Sr₄SbBiO (I4mm); HSE06 (remark: doubtful: two programs disagree under PBEsol); E_form -1.66 eV/atom
Ba2ScBiN6 (P4/mmm), 2 + 2 superlattice; r²SCAN; E_form 0.38 eV/atom
ReGaSi (P4/nmm); PET-OMAD-S (machine-learned potential); E_form -0.36 eV/atom
Na2RhSbSe4 (P2/m), 1 + 1 superlattice; BEEF-vdW; E_form -0.59 eV/atom
YPtSi₂ (Cmcm); vdW-DF-cx (remark: doubtful: it includes the strain energy of another functional's geometry); E_form -1.02 eV/atom
Tl2Ag2SeS (P4mm), 1 + 1 superlattice; PET-OMat-S (machine-learned potential); E_form -0.24 eV/atom
NbTaCo3Ir (R3m); MACE-MPA-0 (machine-learned potential); E_form -0.28 eV/atom
LuScMn₂Ru₂Ge₄ (C222); HSE06 (remark: doubtful: it includes the strain energy of another functional's geometry); E_form -0.57 eV/atom
Hg₃ZnSeSTe₂ (P3m1), (3+3) SL; PBEsol; E_form -0.21 eV/atom
CaFe2Ni3 (P6/mmm); PBEsol; E_form -0.01 eV/atom
Sr₃CaCuAgSb₂ (Pm), (2+2) SL; HSE06; E_form -0.68 eV/atom
Ti₂TaMoGeSi (P4mm), (1+1) SL; SevenNet-l3i5 (machine-learned potential); E_form -0.46 eV/atom
InAl₂NAs₂ (P3m1); r²SCAN; E_form -0.47 eV/atom
NbAg (Cmme); PBEsol; E_form 0.07 eV/atom
ZrPtNiCd (F-43m); AM05 (remark: doubtful: it includes the strain energy of another functional's geometry); E_form -0.53 eV/atom
TaCoNiAl (F-43m), 1 + 1 superlattice; PBEsol; E_form -0.45 eV/atom
Ni₂SnSb (Amm2); PBEsol; E_form -0.22 eV/atom
D022 TaAl₃ (I4/mmm); HSE06; E_form -0.40 eV/atom [observed: formation enthalpy = -26.1 kcal/mol (298 K)]
Cu₂AlInBr₈ (C2), (2+2) SL; HSE06; E_form -0.98 eV/atom
LaRh2Si2O (I4/mmm); r²SCAN; E_form -1.58 eV/atom
HfNbSe₂Te₂ (P3m1); rVV10; E_form -0.76 eV/atom
PdAg₂Se (Cmcm); PET-OMAD-S (machine-learned potential); E_form -0.10 eV/atom
Nb5RuSiGe (Pmm2), 1 + 1 superlattice; PBEsol; E_form -0.47 eV/atom
YScN₂ (P4/mmm), (1+1) SL; vdW-DF-cx; E_form -2.20 eV/atom